Simulation summary

reaction Hf(N(CH3)2)Cp(NH)* + H* → HfCp(NH)* + HN(CH3)2* on Hf/N-terminated HfN(100)
functional: harmonic transition-state theory on r2SCAN+rVV10//rev-vdW-DF2
remark: the same calculation in rev-vdW-DF2 missed its lab check on barriers
log10 k_b (s⁻¹ per site, unit coverages) at 300 °C: 8.2

α-cristobalite SiO2(101) with 4.9 single silanols per nm², reaction O-ZrCl(OH)2* + H2O → O-Zr(OH)3* + HCl (co-reactant's ligand exchange; following O-H* + ZrCl4 → O-ZrCl3* + HCl and then O-ZrCl3* + H2O → O-ZrCl2(OH)* + HCl and then O-ZrCl2(OH)* + H2O → O-ZrCl(OH)2* + HCl; the grafted Zr is bonded to one O and one OH of the surface), 1.63 nm² cell
functional: transition-state theory on HSE06-D3(BJ)//r2SCAN+rVV10
remark: r2SCAN+rVV10 missed its lab check on barriers; the products lie above the transition state; the saddle may be that of another motion
log10 of the first-order rate constant in s⁻¹ for barrier crossing from the adsorbed state at 300 °C: 6.6
log10 of the first-order rate constant in s⁻¹ for barrier crossing from the adsorbed state at 400 °C: 7.5

a single Ir adatom on Mo(100)
functional: transition-state theory on RPBE with PBEsol's prefactor
remark: the same calculation in r2SCAN+rVV10 missed its lab check on barriers; the search for paths was incomplete; a lower site may have been missed; a saddle lies slightly off the traced path; the program warned about an electronic state
rate constant k_hop(25 °C) per path, easiest direction: 5.4e-06 s⁻¹
rate constant k_hop(100 °C) per path, easiest direction: 0.018 s⁻¹
rate constant k_hop(250 °C) per path, easiest direction: 190 s⁻¹
rate constant k_hop(400 °C) per path, easiest direction: 33000 s⁻¹

TiAl3 (I4/mmm), D022 structure, in shear on (001) along [010], other stresses relaxed
functional: DFT-r2SCAN
lowest vibrational frequency of a small supercell strained 21% in shear (rigid translations removed, imaginary shown as negative): 1.30 THz